Relaxed structures from a DFT study of W substituting for Ni at the coincidence interface of NiAl(110) with O-terminated α-quartz SiO2(0001)

They can include metastable forms and reference structures, such as a clean host or a free molecule. Learned potentials proposed many of the starting structures, and made any amorphous part.

A periodic cell (Al92Ni91O96Si40W), relaxed in r2SCAN with the first 54 atoms held:
320
Lattice="8.5906 0 0 0 20.2483 0 -0.2055 -1.1179 22.9978" pbc="T T T"
Al 0.323 1.729 0.011
Al 5.979 9.548 0.025
Al 0.394 13.598 -0.001
Ni 4.376 11.595 0.145
Ni 4.623 15.631 0.084
Ni 7.573 15.771 0.084
Al 6.074 5.73 0.183
Ni 1.766 19.882 0.2
Ni 4.412 19.917 0.238
Ni 7.407 20.069 0.189
Ni 7.306 3.6 0.286
Ni 2.131 4.267 0.263
Ni 1.568 7.398 0.301
Ni 7.726 11.599 0.334
Ni 4.506 3.777 0.377
Ni 7.671 7.635 0.387
Ni 3.167 9.546 0.438
Ni 1.755 11.624 0.533
O 2.204 10.683 20.132
Si 1.721 12.199 20.113
Si 6.151 -0.818 20.418
Si 1.805 7.101 20.401
Si 5.924 9.851 20.381
Si 6.051 14.707 20.443
Si 1.688 17.089 20.406
Si 5.831 4.633 20.533
Si 1.35 2.234 20.606
O 5.475 0.411 21.19
O 1.165 8.38 21.202
O 6.087 8.532 21.294
O 2.344 15.921 21.348
O 1.01 3.581 21.419
O 5.422 11.062 21.354
O 6.557 13.489 21.383
O 5.229 15.69 21.448
O 6.41 18.176 21.432
O 2.326 6.003 21.451
Al 2.36 9.73 21.535
O 0.728 17.831 21.503
O 6.87 3.853 21.569
O 1.46 12.817 21.64
O 1.416 0.973 21.668
O 4.889 5.296 21.715
Al -0.101 4.444 22.546
Al 3.287 5 22.596
Al 5.874 12.322 22.563
Al 5.809 16.915 22.613
Al 5.644 0.659 22.918
Al 0.334 8.46 22.94
Al 3.006 16.685 22.894
Al 0.069 16.781 22.876
Al 2.833 0.674 22.972
Al 2.891 12.56 22.989
Ni 1.487 14.754 22.977
Ni 4.696 13.739 1.832
Ni 4.659 17.799 1.836
Ni 7.375 17.815 1.77
Ni 7.423 13.749 1.914
Al 3.174 15.752 1.946
Ni 1.735 17.774 1.902
Ni 7.42 1.657 1.993
Al 0.363 3.666 2.02
Al 0.327 15.743 1.971
Al 6.054 15.769 1.98
Al 0.268 19.829 2.037
Ni 1.721 1.567 2.053
Ni 4.565 1.616 2.061
Ni 4.486 5.683 2.051
Ni 7.556 5.663 2.061
Al 3.197 7.749 2.055
Al 6.003 7.659 2.076
Ni 7.477 9.672 2.056
Al 6.049 11.722 2.07
Ni 1.755 13.714 2.099
Al 3.122 19.821 2.115
Al 6.002 19.87 2.052
Al 3.116 3.602 2.24
Al 5.999 3.674 2.19
Ni 1.767 5.714 2.172
Ni 4.721 9.723 2.19
Al 0.371 7.715 2.263
Ni 1.69 9.737 2.313
Al 0.278 11.733 2.32
Al 3.266 11.703 2.251
Al 0.271 17.786 3.918
Al 3.179 17.788 3.943
Ni 1.749 15.764 3.963
Ni 4.618 15.793 3.993
Ni 7.454 15.775 4.003
Al 6.037 17.806 3.96
Ni 4.599 19.821 4.044
Ni 7.457 19.832 4.043
Al 0.276 1.618 4.063
Al 3.141 1.6 4.113
Al 6.033 1.617 4.086
Ni 1.685 3.637 4.149
Ni 7.489 3.646 4.084
Al 0.32 5.67 4.126
Al 3.171 5.669 4.148
Al 6.019 5.659 4.088
Ni 4.61 7.68 4.077
Ni 7.431 7.662 4.1
Al 0.29 13.771 4.115
Al 3.217 13.767 4.086
Al 6.033 13.771 4.053
Ni 1.683 19.83 4.059
Ni 4.59 3.628 4.15
Ni 1.801 7.704 4.16
Al 0.277 9.719 4.213
Al 3.211 9.722 4.199
Al 6.068 9.711 4.164
Ni 1.764 11.736 4.239
Ni 4.667 11.738 4.209
Ni 7.421 11.764 4.231
Ni 1.715 17.837 5.9
Al 3.136 15.794 6.047
Ni 4.568 17.831 5.995
Ni 7.492 17.788 5.98
Al 6.042 19.845 6.046
Ni 1.682 1.623 6.131
Ni 4.602 1.638 6.107
Ni 7.474 1.641 6.14
Al 3.129 3.65 6.141
Ni 1.744 5.71 6.145
Ni 7.467 5.689 6.091
Al 0.308 7.717 6.141
Al 3.194 7.707 6.149
Al 6.019 7.692 6.135
Al 0.355 15.782 6.051
Al 6.027 15.793 6.055
Al 0.28 19.847 6.077
Al 3.135 19.857 6.054
Al 6.052 3.648 6.151
Al 0.303 3.668 6.153
Ni 4.601 5.649 6.155
Ni 4.632 9.735 6.215
Ni 7.46 9.712 6.2
Ni 1.731 9.754 6.207
Al 0.289 11.76 6.249
Al 3.2 11.759 6.212
Al 6.049 11.777 6.248
Ni 1.763 13.752 6.152
Ni 4.612 13.782 6.169
Ni 7.458 13.785 6.187
Al 6.029 17.812 7.947
Ni 7.586 15.813 8.032
Al 0.35 17.823 7.973
Al 3.083 17.858 7.96
Ni 4.58 19.85 7.999
Al 3.131 1.621 8.067
Al 6.056 1.59 8.112
Ni 4.527 3.644 8.135
Al 0.318 5.734 8.098
Al 6.07 5.672 8.09
Ni 1.785 7.736 8.128
Ni 7.43 7.71 8.124
Ni 4.475 15.849 8.055
Ni 7.474 19.846 8.097
Ni 1.683 -0.364 8.154
Al 0.284 1.645 8.166
Ni 1.723 3.667 8.206
Ni 7.544 3.702 8.183
Al 3.157 5.681 8.165
Ni 4.574 7.709 8.156
Al 0.289 9.729 8.216
Al 3.166 9.739 8.166
Al 6.058 9.748 8.183
Al 0.36 13.791 8.17
Al 3.211 13.782 8.209
Ni 1.782 11.792 8.257
Ni 4.62 11.758 8.259
Al 5.963 13.884 8.262
Ni 1.788 15.769 8.315
Ni 7.398 11.831 8.357
Ni 6.063 15.902 9.848
Ni 4.571 17.846 9.757
Ni 7.435 17.896 9.793
Ni 4.567 1.648 9.924
Ni 1.77 1.649 10.022
Al 5.986 3.603 10.045
Ni 1.662 5.614 10.026
Ni 4.691 5.741 9.986
Ni 4.602 9.716 10.009
Ni 7.497 13.863 9.983
Ni 1.698 17.898 9.982
Ni 5.946 -0.43 10.136
Ni 7.468 1.724 10.072
Ni 0.311 7.651 10.089
Ni 7.448 9.669 10.095
Ni 1.752 9.766 10.055
Ni 1.795 13.714 10.127
Al 3.258 -0.39 10.164
Al 5.989 7.791 10.224
Al 3.24 11.693 10.341
Al 0.303 11.798 10.327
Al 0.236 15.967 10.286
Al 0.103 -0.336 10.377
W 7.52 5.722 10.365
Al 3.077 7.676 10.389
Al 3.297 15.917 10.418
Al 3.229 3.705 10.457
Al 6.027 11.794 10.542
Al 0.483 3.551 10.912
O 4.559 12.398 11.614
O 7.634 11.25 11.678
O 3.129 14.583 11.66
Al 5.993 17.634 11.691
O 0.08 15.322 11.938
Al 5.627 1.025 11.972
O 3.721 4.127 12.236
Al 0.942 7.93 12.249
Al 1.355 18.389 12.238
O 0.218 -0.46 12.312
Al 5.316 5.331 12.314
O 2.768 7.875 12.295
O 7.182 5.556 12.438
O 4.481 17.209 12.505
Si 3.925 13.546 12.649
O 0.712 4.041 12.66
O 7.11 1.483 12.773
O 7.128 17.3 12.963
O 2.716 19.149 12.997
O 4.458 1.672 13.084
O 0.475 9.37 13.069
O 5 6.779 13.18
Si 8.165 10.677 13.156
Si 8.157 16.123 13.22
Si 8.249 0.6 13.445
Si 8.428 5.133 13.395
Si 4.046 3.128 13.49
Si 3.849 7.788 13.532
O 5.101 14.306 13.478
Si 3.945 18.293 13.549
O 2.946 12.732 13.69
O 0.942 17.118 13.664
O 0.673 6.585 13.785
O 0.42 11.916 13.782
O 5.347 4.121 13.946
O 4.457 9.238 13.929
O 5.187 19.311 13.855
O 0.829 1.556 13.999
O 6.842 10.358 14.004
O 7.567 15.073 14.312
O 7.617 -0.253 14.684
O 2.962 3.054 14.675
Si 1.758 12.166 14.666
O 7.765 4.671 14.8
O 3.03 7.21 14.805
Si 6.082 14.552 14.761
Si 5.721 9.612 14.871
O 3.362 17.499 14.859
Si 1.785 17.286 15.119
Si 6.126 -0.662 15.152
Si 1.773 2.069 15.19
Si 1.513 6.95 15.231
Si 6.258 4.388 15.303
O 2.053 10.763 15.446
O 6.196 13.133 15.516
O 6.278 8.256 15.573
O 1.476 13.272 15.808
O 5.49 15.656 15.788
O 1.473 15.904 15.818
O 2.316 0.743 15.92
O 0.965 8.317 15.881
O 1.211 18.543 15.931
O 5.44 0.547 15.966
O 5.287 10.662 16.009
O 6.143 18.252 16.027
O 5.697 5.678 16.072
O 6.172 3.076 16.192
O 1.47 5.663 16.181
O 0.998 2.992 16.277
Si 1.566 9.685 16.566
Si 5.72 12.079 16.646
Si 6.027 7.135 16.709
Si 1.538 14.585 16.729
Si 1.774 -0.471 16.828
Si 5.795 16.885 16.799
Si 5.679 1.758 16.986
Si 1.269 4.345 17.113
O 2.851 9.286 17.447
O 4.401 12.584 17.417
O 0.385 10.274 17.495
O 7.389 6.995 17.58
O 4.774 7.517 17.633
O 2.921 14.69 17.555
O 0.546 0.023 17.737
O 4.282 2.108 17.716
O 6.937 11.913 17.673
O 0.24 14.612 17.692
O 7.137 16.612 17.653
O 4.484 17.076 17.737
O 3.047 19.293 17.671
O 6.826 1.353 18.02
O 2.609 4.165 18.03
O -0.08 4.604 17.978
Si 3.857 13.709 18.428
Si 3.865 8.563 18.462
Si 8.054 11.13 18.518
Si 8.188 15.815 18.564
Si 3.909 18.318 18.613
Si 7.964 5.962 18.681
Si 8.095 0.704 18.754
Si 3.626 3.128 18.773
O 0.841 16.712 19.081
O 4.807 9.627 19.213
O 5.125 14.389 19.152
O 5.218 19.064 19.154
O 0.353 12.265 19.264
O 0.652 6.578 19.42
O 0.216 1.935 19.515
O 4.866 3.873 19.506
O 3.048 7.7 19.564
O 7.329 10.192 19.618
O 2.906 13.117 19.567
O 6.751 5.645 19.697
O 7.606 -0.41 19.805
O 2.791 2.316 19.883
O 7.427 15.336 19.89
O 2.963 17.921 19.856

A periodic cell (Al92Ni91O96Si40W), relaxed in r2SCAN with the first 54 atoms held:
320
Lattice="8.5906 0 0 0 20.2483 0 -0.2055 -1.1179 22.9978" pbc="T T T"
Al 0.323 1.729 0.011
Al 5.979 9.548 0.025
Al 0.394 13.598 -0.001
Ni 4.376 11.595 0.145
Ni 4.623 15.631 0.084
Ni 7.573 15.771 0.084
Al 6.074 5.73 0.183
Ni 1.766 19.882 0.2
Ni 4.412 19.917 0.238
Ni 7.407 20.069 0.189
Ni 7.306 3.6 0.286
Ni 2.131 4.267 0.263
Ni 1.568 7.398 0.301
Ni 7.726 11.599 0.334
Ni 4.506 3.777 0.377
Ni 7.671 7.635 0.387
Ni 3.167 9.546 0.438
Ni 1.755 11.624 0.533
O 2.204 10.683 20.132
Si 1.721 12.199 20.113
Si 6.151 -0.818 20.418
Si 1.805 7.101 20.401
Si 5.924 9.851 20.381
Si 6.051 14.707 20.443
Si 1.688 17.089 20.406
Si 5.831 4.633 20.533
Si 1.35 2.234 20.606
O 5.475 0.411 21.19
O 1.165 8.38 21.202
O 6.087 8.532 21.294
O 2.344 15.921 21.348
O 1.01 3.581 21.419
O 5.422 11.062 21.354
O 6.557 13.489 21.383
O 5.229 15.69 21.448
O 6.41 18.176 21.432
O 2.326 6.003 21.451
Al 2.36 9.73 21.535
O 0.728 17.831 21.503
O 6.87 3.853 21.569
O 1.46 12.817 21.64
O 1.416 0.973 21.668
O 4.889 5.296 21.715
Al -0.101 4.444 22.546
Al 3.287 5 22.596
Al 5.874 12.322 22.563
Al 5.809 16.915 22.613
Al 5.644 0.659 22.918
Al 0.334 8.46 22.94
Al 3.006 16.685 22.894
Al 0.069 16.781 22.876
Al 2.833 0.674 22.972
Al 2.891 12.56 22.989
Ni 1.487 14.754 22.977
Ni 4.697 13.739 1.831
Ni 4.661 17.794 1.835
Ni 7.372 17.816 1.767
Ni 7.425 13.741 1.927
Al 3.173 15.749 1.944
Ni 1.734 17.772 1.902
Ni 1.722 1.561 2.048
Ni 7.417 1.658 1.994
Al 0.365 3.663 2.022
Al 0.325 15.739 1.972
Al 6.058 15.763 1.98
Al 0.266 19.826 2.029
Al 5.999 19.869 2.043
Ni 4.565 1.617 2.054
Ni 4.496 5.677 2.069
Ni 7.555 5.659 2.067
Al 3.197 7.742 2.057
Al 6.007 7.657 2.085
Ni 7.48 9.67 2.057
Al 6.046 11.717 2.071
Ni 1.756 13.711 2.101
Al 3.125 19.817 2.108
Al 3.113 3.603 2.241
Al 5.999 3.674 2.194
Ni 1.763 5.71 2.181
Ni 4.72 9.716 2.192
Al 0.371 7.711 2.267
Ni 1.691 9.732 2.312
Al 0.282 11.727 2.32
Al 3.268 11.699 2.252
Al 0.262 17.778 3.908
Al 3.185 17.78 3.932
Ni 1.749 15.76 3.965
Ni 4.62 15.78 3.989
Ni 7.452 15.761 4.01
Al 6.036 17.795 3.956
Ni 1.683 19.816 4.03
Ni 4.607 19.814 4.033
Ni 7.444 19.828 4.027
Al 0.282 1.61 4.054
Al 3.139 1.597 4.1
Al 6.027 1.618 4.082
Ni 4.581 3.64 4.149
Ni 7.496 3.639 4.088
Al 0.318 5.664 4.143
Al 6.032 5.655 4.106
Ni 4.607 7.669 4.084
Ni 7.441 7.66 4.112
Al 0.294 13.763 4.12
Al 3.217 13.758 4.088
Al 6.029 13.761 4.061
Ni 1.685 3.632 4.164
Al 3.158 5.668 4.162
Ni 1.796 7.703 4.171
Al 0.284 9.717 4.218
Al 3.212 9.713 4.202
Al 6.067 9.704 4.162
Ni 1.773 11.729 4.241
Ni 4.662 11.726 4.22
Ni 7.421 11.761 4.223
Ni 1.714 17.816 5.867
Al 3.138 15.782 6.046
Ni 4.576 17.815 5.989
Ni 7.48 17.778 5.976
Al 0.294 19.831 6.034
Al 3.122 19.846 6.016
Al 6.037 19.832 6.045
Ni 1.688 1.623 6.126
Ni 4.585 1.645 6.09
Ni 7.483 1.617 6.107
Al 6.056 3.645 6.149
Ni 4.599 5.653 6.149
Ni 7.487 5.676 6.14
Al 6.03 7.681 6.132
Al 0.35 15.772 6.055
Al 6.029 15.777 6.069
Al 3.125 3.648 6.154
Al 0.3 3.661 6.179
Ni 1.718 5.694 6.187
Al 0.308 7.711 6.16
Al 3.194 7.699 6.16
Ni 1.743 9.745 6.221
Ni 4.638 9.717 6.222
Ni 7.457 9.726 6.182
Al 3.204 11.743 6.224
Al 0.295 11.751 6.249
Ni 1.765 13.744 6.158
Ni 4.604 13.773 6.172
Ni 7.466 13.776 6.194
Al 6.048 11.773 6.25
Al 3.057 17.842 7.936
Al 0.358 17.815 7.953
Al 6.036 17.764 7.969
Ni 4.531 19.819 7.985
Ni 1.688 -0.369 8.111
Al 3.148 1.619 8.083
Al 6.019 1.619 8.054
Ni 4.522 3.652 8.141
Al 6.083 5.658 8.103
Ni 1.78 7.727 8.135
Ni 7.435 7.72 8.127
Ni 4.452 15.832 8.071
Ni 7.618 15.792 8.064
Ni 7.52 19.843 8.066
Al 0.292 1.632 8.158
Ni 7.549 3.663 8.215
Al 0.278 5.731 8.218
Al 3.148 5.687 8.158
Ni 4.609 7.684 8.159
Al 0.282 9.731 8.206
Al 3.191 9.71 8.196
Al 6.067 9.736 8.179
Al 0.369 13.758 8.18
Al 3.207 13.752 8.213
Ni 1.718 3.672 8.276
Ni 1.796 11.75 8.272
Ni 4.63 11.737 8.277
Al 5.956 13.885 8.262
Ni 1.783 15.748 8.342
Ni 7.391 11.816 8.358
Ni 4.481 17.819 9.776
Ni 7.515 17.899 9.821
Ni 6.07 15.922 9.859
W 5.94 -0.453 10.025
Ni 4.578 1.613 9.991
Ni 7.374 1.639 10.016
Ni 1.783 1.668 10.007
Al 5.993 3.62 10.049
Ni 1.736 5.681 10.034
Ni 4.679 5.718 9.962
Ni 4.669 9.661 10.03
Ni 7.482 13.848 9.971
Ni 1.673 17.861 9.997
Ni 7.407 5.603 10.148
Ni 0.303 7.654 10.061
Ni 7.442 9.635 10.103
Ni 1.717 9.72 10.057
Ni 1.798 13.67 10.131
Al 3.144 -0.412 10.193
Al 6.091 7.682 10.23
Al 0.298 11.776 10.331
Al 0.251 15.891 10.338
Al 0.206 -0.298 10.412
Al 3.138 7.686 10.419
Al 3.244 11.628 10.359
Al 3.28 15.835 10.403
Al 3.227 3.733 10.476
Al 0.37 3.602 10.643
Al 6.03 11.765 10.567
O 4.554 12.353 11.636
O 7.624 11.286 11.693
O 3.138 14.544 11.677
Al 5.996 17.638 11.743
O 0.14 15.316 12.016
Al 0.926 7.997 12.217
Al 5.478 0.692 12.341
O 3.631 4.147 12.254
O 0.637 4.167 12.348
Al 5.259 5.361 12.291
O 7.063 5.574 12.314
O 2.754 7.931 12.295
Al 1.337 18.398 12.277
O 0.256 -0.406 12.371
Si 3.927 13.507 12.669
O 4.572 17.174 12.675
O 2.761 19.144 12.945
O 6.951 1.396 12.983
O 7.198 17.332 12.965
O 4.277 1.679 13.109
O 0.454 9.405 13.089
Si 8.334 5.168 13.206
O 4.965 6.806 13.174
Si 8.137 10.706 13.175
Si 8.188 16.137 13.267
Si 8.222 0.61 13.51
Si 3.962 3.158 13.509
Si 3.811 7.801 13.548
O 5.108 14.268 13.493
Si 3.97 18.325 13.583
O 0.613 6.591 13.708
O 2.938 12.708 13.711
O 0.973 17.153 13.712
O 0.391 11.936 13.821
O 5.285 4.118 13.94
O 5.189 19.451 13.852
O 0.752 1.653 14.018
O 4.412 9.241 13.986
O 6.796 10.377 13.991
O 7.553 15.112 14.359
O 7.775 4.584 14.625
O 2.884 3.12 14.71
Si 1.745 12.153 14.69
O 7.683 -0.315 14.76
O 2.969 7.172 14.778
Si 6.076 14.543 14.781
Si 5.704 9.618 14.886
O 3.368 17.633 14.935
Si 6.165 -0.653 15.188
Si 1.725 2.094 15.215
Si 6.293 4.367 15.229
Si 1.441 6.924 15.176
Si 1.806 17.309 15.17
O 2.033 10.742 15.452
O 6.22 13.122 15.529
O 6.29 8.267 15.569
O 1.486 13.254 15.843
O 5.447 15.617 15.821
O 1.548 15.879 15.789
O 2.271 0.724 15.871
O 0.929 8.297 15.856
O 6.083 18.203 15.95
O 5.48 0.536 16.022
O 5.799 5.674 16.025
O 5.287 10.661 16.036
O 1.189 18.505 16.037
O 1.387 5.642 16.135
O 6.219 3.069 16.151
O 0.971 2.965 16.355
Si 1.545 9.65 16.56
Si 6.046 7.132 16.692
Si 5.723 12.08 16.66
Si 1.541 14.584 16.737
Si 5.752 16.874 16.797
Si 1.749 -0.449 16.85
Si 5.687 1.799 16.99
Si 1.238 4.358 17.121
O 2.834 9.247 17.439
O 4.4 12.599 17.415
O 0.372 10.249 17.498
O 7.384 7.028 17.603
O 4.765 7.488 17.598
O 2.898 14.692 17.6
O 0.513 0.08 17.727
O 4.267 2.177 17.664
O 6.933 11.913 17.694
O 0.213 14.656 17.656
O 7.096 16.645 17.666
O 4.437 17.108 17.718
O 3.031 19.367 17.714
O 2.592 4.218 18.033
O -0.106 4.62 17.991
O 6.79 1.411 18.078
Si 3.869 8.537 18.445
Si 3.856 13.708 18.442
Si 8.058 11.123 18.521
Si 8.168 15.842 18.556
Si 3.891 18.349 18.616
Si 7.951 5.982 18.692
Si 8.07 0.736 18.767
Si 3.61 3.164 18.756
O 0.829 16.726 19.081
O 4.82 9.601 19.199
O 0.367 12.269 19.244
O 5.127 14.398 19.15
O 5.219 19.062 19.154
O 0.647 6.583 19.427
O 0.195 1.952 19.54
O 4.857 3.882 19.506
O 3.055 7.686 19.562
O 7.336 10.2 19.635
O 2.927 13.105 19.592
O 6.741 5.661 19.709
O 7.601 -0.407 19.797
O 2.776 2.324 19.85
O 7.425 15.338 19.884
O 2.957 17.931 19.859

A periodic cell (Al92Ni91O96Si40W), relaxed in r2SCAN with the first 54 atoms held:
320
Lattice="8.5906 0 0 0 20.2483 0 -0.2055 -1.1179 22.9978" pbc="T T T"
Al 0.323 1.729 0.011
Al 5.979 9.548 0.025
Al 0.394 13.598 -0.001
Ni 4.376 11.595 0.145
Ni 4.623 15.631 0.084
Ni 7.573 15.771 0.084
Al 6.074 5.73 0.183
Ni 1.766 19.882 0.2
Ni 4.412 19.917 0.238
Ni 7.407 20.069 0.189
Ni 7.306 3.6 0.286
Ni 2.131 4.267 0.263
Ni 1.568 7.398 0.301
Ni 7.726 11.599 0.334
Ni 4.506 3.777 0.377
Ni 7.671 7.635 0.387
Ni 3.167 9.546 0.438
Ni 1.755 11.624 0.533
O 2.204 10.683 20.132
Si 1.721 12.199 20.113
Si 6.151 -0.818 20.418
Si 1.805 7.101 20.401
Si 5.924 9.851 20.381
Si 6.051 14.707 20.443
Si 1.688 17.089 20.406
Si 5.831 4.633 20.533
Si 1.35 2.234 20.606
O 5.475 0.411 21.19
O 1.165 8.38 21.202
O 6.087 8.532 21.294
O 2.344 15.921 21.348
O 1.01 3.581 21.419
O 5.422 11.062 21.354
O 6.557 13.489 21.383
O 5.229 15.69 21.448
O 6.41 18.176 21.432
O 2.326 6.003 21.451
Al 2.36 9.73 21.535
O 0.728 17.831 21.503
O 6.87 3.853 21.569
O 1.46 12.817 21.64
O 1.416 0.973 21.668
O 4.889 5.296 21.715
Al -0.101 4.444 22.546
Al 3.287 5 22.596
Al 5.874 12.322 22.563
Al 5.809 16.915 22.613
Al 5.644 0.659 22.918
Al 0.334 8.46 22.94
Al 3.006 16.685 22.894
Al 0.069 16.781 22.876
Al 2.833 0.674 22.972
Al 2.891 12.56 22.989
Ni 1.487 14.754 22.977
Ni 4.695 13.744 1.826
Ni 4.653 17.8 1.842
Ni 7.371 17.823 1.772
Ni 7.419 13.747 1.918
Al 3.168 15.756 1.946
Ni 1.729 17.776 1.902
Ni 7.413 1.663 1.991
Al 0.361 3.669 2.018
Al 0.322 15.747 1.975
Al 6.053 15.773 1.98
Al 0.265 19.831 2.036
Al 5.996 19.874 2.047
Ni 1.719 1.569 2.051
Ni 4.56 1.62 2.057
Ni 4.487 5.687 2.059
Ni 7.554 5.666 2.063
Al 3.191 7.749 2.06
Al 6.003 7.662 2.082
Ni 7.475 9.677 2.055
Al 6.041 11.724 2.067
Ni 1.752 13.719 2.098
Al 3.117 19.822 2.112
Al 3.113 3.61 2.241
Al 5.995 3.681 2.193
Ni 1.757 5.714 2.179
Ni 4.716 9.722 2.188
Al 0.368 7.72 2.266
Ni 1.689 9.743 2.316
Al 0.278 11.737 2.317
Al 3.267 11.709 2.251
Al 0.263 17.794 3.925
Al 3.163 17.797 3.945
Ni 1.741 15.771 3.973
Ni 4.608 15.805 3.987
Ni 7.442 15.782 4.011
Al 6.031 17.814 3.957
Ni 4.589 19.829 4.037
Ni 7.44 19.839 4.037
Al 0.268 1.623 4.051
Al 3.139 1.61 4.107
Al 6.018 1.625 4.08
Ni 7.487 3.651 4.084
Al 0.308 5.678 4.139
Al 6.027 5.667 4.099
Ni 4.603 7.679 4.081
Ni 7.434 7.675 4.109
Al 0.28 13.781 4.109
Al 3.213 13.777 4.084
Al 6.018 13.781 4.052
Ni 1.678 19.841 4.054
Ni 1.677 3.645 4.152
Ni 4.58 3.645 4.153
Al 3.154 5.679 4.157
Ni 1.787 7.711 4.174
Al 0.275 9.731 4.215
Al 3.207 9.726 4.202
Al 6.058 9.719 4.16
Ni 1.767 11.744 4.232
Ni 4.654 11.747 4.22
Ni 7.407 11.776 4.211
Ni 1.701 17.86 5.908
Ni 7.472 17.805 5.989
Ni 4.566 17.851 5.97
Ni 1.67 1.64 6.102
Ni 7.462 1.635 6.103
Ni 4.59 1.657 6.115
Al 3.112 3.669 6.142
Al 6.053 3.663 6.143
Ni 4.599 5.663 6.141
Ni 7.478 5.697 6.144
Al 6.021 7.704 6.13
Ni 1.75 13.761 6.125
Al 0.341 15.803 6.064
Al 3.122 15.808 6.059
Al 6.009 15.807 6.057
Al 0.261 19.853 6.064
Al 3.13 19.877 6.054
Al 6.02 19.858 6.051
Al 0.291 3.684 6.165
Ni 1.704 5.719 6.181
Al 0.297 7.733 6.161
Al 3.188 7.719 6.152
Ni 4.627 9.742 6.222
Ni 7.449 9.749 6.182
Ni 1.729 9.77 6.219
Al 0.278 11.775 6.233
Al 3.192 11.768 6.22
Al 6.04 11.796 6.246
Ni 4.597 13.803 6.183
Ni 7.441 13.809 6.169
Al 6.034 17.824 7.942
Al 3.053 17.878 7.928
Al 0.34 17.839 8.009
Ni 7.457 -0.38 8.103
Ni 1.655 -0.337 8.105
Al 6.035 1.606 8.081
Al 0.262 1.661 8.115
Al 3.113 1.659 8.058
Ni 4.534 3.676 8.109
Al 3.152 5.705 8.136
Al 6.065 5.698 8.102
Ni 7.421 7.744 8.133
Ni 1.785 7.75 8.128
Al 0.328 13.805 8.128
Ni 7.556 15.831 8.054
Ni 4.453 15.889 8.077
Ni 4.557 19.834 8.052
Ni 1.696 3.719 8.239
Ni 7.526 3.709 8.191
Al 0.269 5.768 8.224
Ni 4.593 7.719 8.15
Al 0.273 9.744 8.207
Al 3.179 9.747 8.187
Al 6.054 9.763 8.175
Al 3.177 13.776 8.195
Ni 1.753 11.774 8.253
Ni 4.621 11.769 8.27
Al 5.941 13.905 8.266
Ni 7.389 11.831 8.355
Ni 1.757 15.772 8.362
Ni 7.435 17.94 9.841
Ni 4.58 1.707 9.911
Ni 6.022 15.902 9.883
Ni 1.696 1.736 9.975
Ni 7.433 1.771 10.015
Al 5.976 3.682 10.04
Ni 1.764 5.712 10.02
Ni 4.652 5.759 9.961
Ni 4.653 9.701 10.025
Ni 7.497 13.837 9.966
Ni 1.751 17.902 10.042
Ni 7.388 5.661 10.146
Ni 0.316 7.684 10.057
Ni 7.423 9.648 10.099
Ni 1.722 9.751 10.054
Ni 1.687 13.661 10.073
W 4.505 17.811 10.081
Ni 5.911 -0.38 10.186
Al 3.1 -0.205 10.15
Al 6.06 7.717 10.226
Al 0.274 11.746 10.345
Al 3.236 11.678 10.343
Al 0.165 15.988 10.295
Al 0.095 -0.282 10.358
Al 3.13 7.727 10.423
Al 3.198 15.598 10.39
Al 3.225 3.739 10.474
Al 0.368 3.687 10.637
Al 6.023 11.784 10.58
O 4.552 12.375 11.646
O 7.61 11.306 11.722
O 3.066 14.51 11.814
Al 5.662 1.181 11.948
Al 6.346 18.081 11.893
O 0.027 15.393 11.96
Al 0.93 8.032 12.217
O 4.604 17.597 12.225
O 0.181 -0.413 12.341
O 3.634 4.155 12.256
Al 5.261 5.403 12.285
O 7.067 5.619 12.315
O 2.757 7.978 12.299
Al 1.355 18.466 12.258
O 0.64 4.207 12.351
Si 3.938 13.49 12.73
O 7.107 1.569 12.832
O 4.446 1.717 13.072
O 0.438 9.418 13.107
O 2.681 19.254 13.076
Si 8.337 5.208 13.207
O 4.957 6.837 13.178
Si 8.144 10.733 13.197
O 7.133 17.334 13.216
Si 8.185 16.141 13.292
Si 8.26 0.687 13.467
Si 4.018 3.169 13.496
Si 3.816 7.847 13.549
O 5.128 14.29 13.517
Si 3.981 18.434 13.468
O 0.999 17.138 13.646
O 0.625 6.621 13.708
O 0.432 11.953 13.821
O 3.008 12.658 13.796
O 5.27 19.365 13.838
O 5.309 4.165 13.931
O 0.854 1.648 13.971
O 4.438 9.282 13.975
O 6.818 10.43 14.047
O 7.617 15.05 14.356
O 7.786 4.622 14.629
O 7.663 -0.176 14.727
O 2.969 3.08 14.713
Si 1.769 12.135 14.725
O 3.486 17.434 14.664
O 2.97 7.24 14.787
Si 6.118 14.55 14.795
Si 5.712 9.649 14.903
Si 1.919 17.253 15.052
Si 6.171 -0.606 15.176
Si 1.776 2.096 15.206
Si 6.304 4.399 15.231
Si 1.448 6.945 15.177
O 2.025 10.713 15.47
O 6.29 8.292 15.582
O 6.22 13.14 15.562
O 1.628 15.844 15.709
O 5.531 15.68 15.8
O 2.295 0.74 15.896
O 0.904 8.289 15.885
O 1.5 13.228 15.883
O 1.382 18.479 15.934
O 5.435 0.582 15.968
O 5.801 5.698 16.03
O 6.166 18.295 16.024
O 6.221 3.096 16.143
O 1.424 5.648 16.118
O 5.271 10.676 16.059
O 0.989 2.984 16.308
Si 1.526 9.639 16.583
Si 6.047 7.154 16.701
Si 5.709 12.094 16.683
Si 1.555 14.594 16.719
Si 1.783 -0.469 16.827
Si 5.787 16.932 16.795
Si 5.691 1.812 16.969
Si 1.251 4.365 17.1
O 4.38 12.62 17.418
O 2.812 9.241 17.466
O 0.35 10.255 17.505
O 7.383 7.043 17.614
O 4.762 7.498 17.602
O 0.205 14.707 17.601
O 2.887 14.719 17.62
O 3.037 -0.847 17.748
O 0.489 -0.014 17.672
O 4.286 2.179 17.677
O 6.911 11.925 17.727
O 7.086 16.686 17.719
O 4.424 17.145 17.657
O 6.82 1.386 18.018
O 2.592 4.208 18.026
O -0.099 4.631 17.961
Si 3.867 8.54 18.456
Si 8.049 11.133 18.532
Si 3.846 13.727 18.452
Si 8.168 15.852 18.559
Si 3.895 18.351 18.612
Si 8.089 0.7 18.728
Si 7.957 5.982 18.686
Si 3.614 3.165 18.76
O 0.832 16.727 19.084
O 4.822 9.607 19.198
O 0.37 12.28 19.241
O 5.121 14.414 19.151
O 5.227 19.045 19.156
O 0.657 6.579 19.418
O 0.243 1.911 19.491
O 4.859 3.893 19.501
O 3.066 7.686 19.578
O 7.341 10.204 19.649
O 2.926 13.111 19.601
O 6.754 5.65 19.707
O 7.598 -0.405 19.789
O 2.788 2.338 19.869
O 7.438 15.31 19.878
O 2.966 17.912 19.852
